Computed values

Calculations on a 2D sheet of HfZrS4 (uniaxial Δa/a0 = +3.6% at fixed transverse dimensions, with a the shortest lattice vector) with LDA yield an EA of 5.45 eV. With PBEsol, we obtain for a 2D sheet of WMoS2Se2 (+0.75% in-plane biaxial strain) an EA of 4.01 eV. With LDA, we obtain for a 2D sheet of MgPbO2 (remark: doubtful) an EA of 2.41 eV. Calculations on a 2D sheet of MgHgCl4 with PBE yield an EA of 4.57 eV. With PBE+D3(BJ), we obtain for a sheet of Al4TeSe2S (remark: doubtful) an EA of 3.86 eV. Calculations on a sheet of SnGeBi4S8 with r2SCAN (remark: doubtful: the k-points may have missed a band edge, or a crossing of bands) yield an EA of 6.25 eV. With HSE06, we obtain for a 2D sheet of BiSb3Te6 (+1.5% in-plane biaxial strain) an EA of 4.41 eV. With vdW-DF, we obtain for a 2D sheet of SnBiInTe4 (remark: doubtful) an EA of 4.54 eV. Calculations on a sheet of SiP with LDA yield an EA of 4.23 eV. Calculations on a sheet of InTe with RPBE yield an EA of 3.77 eV. With PBEsol, we obtain for a 2D sheet of GeSnSSe3 (remark: doubtful) an EA of 5.59 eV. With PBE, we obtain for a 2D sheet of ScSbTe3 an EA of 4.79 eV. With HSE06@PBE, we obtain for a 2D sheet of WMoTe4 (uniaxial strain of +1.5% in the sheet plane, transverse to the shortest primitive vector, no Poisson relaxation) an EA of 3.29 eV. Calculations on a sheet of TiBr3 (+1.5% biaxial strain in its plane) with MS2 yield an EA of 4.72 eV. With HSE06, we obtain for a 2D sheet of SnO2 (tin dioxide) an EA of 5.21 eV. With PBE, we obtain for a sheet of PbO (+0.5% biaxial strain in its plane) an EA of 2.07 eV.